{"formula": "In2BSbAs2", "sg": "Imm2", "xc": "GGA-PBEsol", "E_form [eV atom⁻¹]": 0.05}
{"formula": "SnZr2GeO8", "sg": "I-42m", "xc": "MACE-MPA-0 (machine-learned potential)", "E_form [eV atom⁻¹]": -2.61}